Simulation summary

According to OFR2, Al7As3P2Sb2 (space group Cm) has a calculated band gap of 0.8 eV.
According to BEEF-vdW, MgLaNi (space group C2/m) (at 2 GPa) has a volume of 23 Å³/atom.
At the HSE06 hybrid DFT level, Zn2Pb2SSe3 (space group P3m1) shows an energy of formation of -0.6 eV/atom.
At the HSE06 hybrid DFT level, Be2SbN3 (space group Cmc21) shows a calculated band gap of 3.2 eV.